Crystal	Symmetry	Method	Result
Cs2Al2As2O7	Imm2	DFT (r2SCAN)	elastic modulus c$_{44}$ 11.9 GPa; elastic modulus c$_{55}$ 31.3 GPa; elastic modulus c$_{66}$ 18.6 GPa
Ti$_6$Fe$_5$Ru	Immm	DFT (r2SCAN)	elastic modulus c$_{44}$ 92.4 GPa; elastic modulus c$_{55}$ 161 GPa; elastic modulus c$_{66}$ 92.0 GPa
La$_2$RhSi	P2$_1$/m	DFT (r2SCAN)	elastic modulus c$_{44}$ 12.6 GPa; elastic modulus c$_{55}$ 26.0 GPa; elastic modulus c$_{66}$ 15.1 GPa; elastic modulus c$_{15}$ -7.8 GPa; elastic modulus c$_{25}$ -12.6 GPa; elastic modulus c$_{35}$ -2.4 GPa
KFe(SO4)2·H2O	P21/m	r2SCAN+U	elastic modulus c$_{11}$ 49.6 GPa; elastic modulus c$_{12}$ 26.8 GPa; elastic modulus c$_{13}$ 13.7 GPa; elastic modulus c$_{22}$ 146 GPa; elastic modulus c$_{23}$ 19.2 GPa; elastic modulus c$_{33}$ 44.9 GPa
BaCaZn$_{10}$	Pmmm	DFT (r2SCAN)	elastic modulus c$_{11}$ 135 GPa; elastic modulus c$_{12}$ 43.8 GPa; elastic modulus c$_{13}$ 35.1 GPa; elastic modulus c$_{22}$ 88.7 GPa; elastic modulus c$_{23}$ 46.0 GPa; elastic modulus c$_{33}$ 95.9 GPa
Ca$_2$NiZn$_2$	C2/m	DFT (r2SCAN)	elastic modulus c$_{46}$ 2.5 GPa
Ba$_2$Ag$_2$Au	Amm2	DFT (r2SCAN)	elastic modulus c$_{11}$ 45.0 GPa; elastic modulus c$_{12}$ 25.8 GPa; elastic modulus c$_{13}$ 18.3 GPa; elastic modulus c$_{22}$ 51.5 GPa; elastic modulus c$_{23}$ 21.4 GPa; elastic modulus c$_{33}$ 58.3 GPa
BaAg$_2$BiSb	P4/nmm	r2SCAN+rVV10	elastic modulus c$_{11}$ 79.3 GPa; elastic modulus c$_{12}$ 43.2 GPa; elastic modulus c$_{13}$ 44.0 GPa; elastic modulus c$_{33}$ 82.9 GPa; elastic modulus c$_{44}$ 24.8 GPa; elastic modulus c$_{66}$ 24.7 GPa
La$_8$CoIr$_2$	C2/m	DFT (r2SCAN)	elastic modulus c$_{46}$ -3.7 GPa
InGaRhS4	Imma	DFT (r2SCAN)	elastic modulus c$_{11}$ 139 GPa; elastic modulus c$_{12}$ 47.8 GPa; elastic modulus c$_{13}$ 62.6 GPa; elastic modulus c$_{22}$ 122 GPa; elastic modulus c$_{23}$ 59.8 GPa; elastic modulus c$_{33}$ 110 GPa
V$_6$O$_7$F$_5$	P1	r2SCAN+U	elastic modulus c$_{44}$ 75.6 GPa; elastic modulus c$_{55}$ 100 GPa; elastic modulus c$_{66}$ 119 GPa; elastic modulus c$_{14}$ 11.9 GPa; elastic modulus c$_{15}$ -16.9 GPa; elastic modulus c$_{16}$ -29.2 GPa
C$_{20}$H$_{10}$O$_{18}$Sm$_2$	P-1	r2SCAN+rVV10	elastic modulus c$_{24}$ -18.9 GPa; elastic modulus c$_{25}$ 0.6 GPa; elastic modulus c$_{26}$ -11.6 GPa; elastic modulus c$_{34}$ -2.1 GPa; elastic modulus c$_{35}$ -3.8 GPa; elastic modulus c$_{36}$ -1.1 GPa
Y$_2$NiAuAl$_6$	P4mm	DFT (r2SCAN)	elastic modulus c$_{11}$ 160 GPa; elastic modulus c$_{12}$ 52.6 GPa; elastic modulus c$_{13}$ 78.8 GPa; elastic modulus c$_{33}$ 148 GPa; elastic modulus c$_{44}$ 51.8 GPa; elastic modulus c$_{66}$ 59.3 GPa
NaH$_2$As$_3$O$_9$	P-1	DFT (r2SCAN)	elastic modulus c$_{11}$ 131 GPa; elastic modulus c$_{12}$ 20.7 GPa; elastic modulus c$_{13}$ 26.7 GPa; elastic modulus c$_{22}$ 83.7 GPa; elastic modulus c$_{23}$ 13.4 GPa; elastic modulus c$_{33}$ 66.2 GPa
PtRuO4	Cmmm	DFT (r2SCAN)	elastic modulus c$_{44}$ 94.8 GPa; elastic modulus c$_{55}$ 128 GPa; elastic modulus c$_{66}$ 21.9 GPa
AgTeO3	P21/m	DFT (r2SCAN)	elastic modulus c$_{46}$ 2.4 GPa
anti-Th3P4-type La$_4$Sb$_3$	-	r2SCAN+rVV10	elastic modulus c$_{11}$ 114 GPa; elastic modulus c$_{12}$ 32.9 GPa; elastic modulus c$_{44}$ 24.4 GPa
MgNiRh	Imma	DFT (r2SCAN)	elastic modulus c$_{44}$ 83.2 GPa; elastic modulus c$_{55}$ 96.5 GPa; elastic modulus c$_{66}$ 56.5 GPa
CaSn(PO$_4$)$_2$	P-3	DFT (r2SCAN)	elastic modulus c$_{11}$ 95.8 GPa; elastic modulus c$_{12}$ 28.5 GPa; elastic modulus c$_{13}$ 48.1 GPa; elastic modulus c$_{33}$ 104 GPa; elastic modulus c$_{44}$ 26.9 GPa; elastic modulus c$_{14}$ -0.3 GPa
BaBiAsO6	P312	DFT (r2SCAN)	elastic modulus c$_{11}$ 199 GPa; elastic modulus c$_{12}$ 101 GPa; elastic modulus c$_{13}$ 50.0 GPa; elastic modulus c$_{33}$ 112 GPa; elastic modulus c$_{44}$ 34.5 GPa; elastic modulus c$_{15}$ -16.0 GPa
PtC$_6$N$_4$H$_{12}$Cl$_2$	P-1	r2SCAN+rVV10	elastic modulus c$_{24}$ -6.9 GPa; elastic modulus c$_{25}$ -5.9 GPa; elastic modulus c$_{26}$ 3.6 GPa; elastic modulus c$_{34}$ -6.0 GPa; elastic modulus c$_{35}$ -0.7 GPa; elastic modulus c$_{36}$ 2.6 GPa
Sr$_3$Ga$_2$Al$_4$	C2/m	DFT (r2SCAN)	elastic modulus c$_{46}$ -7.0 GPa
FeIn$_2$Te$_4$	I-4	r2SCAN+rVV10	elastic modulus c$_{16}$ 0.3 GPa
ScZrZn2	P4/mmm	DFT (r2SCAN)	elastic modulus c$_{11}$ 131 GPa; elastic modulus c$_{12}$ 70.0 GPa; elastic modulus c$_{13}$ 84.1 GPa; elastic modulus c$_{33}$ 128 GPa; elastic modulus c$_{44}$ 79.5 GPa; elastic modulus c$_{66}$ 72.6 GPa